DFT results

When Cp2Mg on the clean Cu(100) surface (not dissociated, surface concentration 0.99E14 cm-2) is calculated with r²SCAN+rVV10 (remark: at best metastable, as a reacted form is lower in r2SCAN+rVV10), the shortest bond from adsorbate C to surface Cu is 2.48 Å, the largest change in Mg-C bond length on adsorption is 0.034 Å and the largest change in C-C bond length on adsorption is 0.010 Å.